Simulation summary

* elementary step *SiN → *N + *Si on the Al/Sc-terminated (111) surface of Al₃Sc: RPBE//rev-vdW-DF2 activation barrier relative to the adsorbed reactant 0.84 eV
* decomposition of adsorbed AlCp(N(CH₃)₂)2 to adsorbed AlCp(N(CH₃)₂) and adsorbed N(CH₃)₂ on the Al/Rh-terminated (110) surface of RhAl: RPBE//rev-vdW-DF2 activation barrier relative to the adsorbed reactant 0.28 eV, transition-state energy referenced to the vapor-phase reactant -0.01 eV